{"compound": "MnRu2Sn", "space_group": "Fm-3m", "system": "(110) surface, 6.5 Å film", "method": "DFT (r2SCAN)", "remark": "not the ground state", "work function [eV]": 4.39}
{"compound": "Nb8Ir(1 1 0) surface", "space_group": "I4/mmm, #139", "system": "13.7-Å-thick slab", "method": "HSE12s", "work function [eV]": 4.62}